DFT results

At the r²SCAN level, MnGaB (space group Cmmm, No. 65) shows an average volume per atom of 11.7 Å³/atom.
According to r2SCAN+rVV10, MgPtIn (space group F-43m, No. 216) has an average volume per atom of 20.8 Å³/atom.
According to r²SCAN, CaZn (space group Cmcm, No. 63) has an average volume per atom of 26.1 Å³/atom.
According to r²SCAN, NaNd(CO3)2 (space group Pmc2_1, No. 26) has an average volume per atom of 12.1 Å³/atom.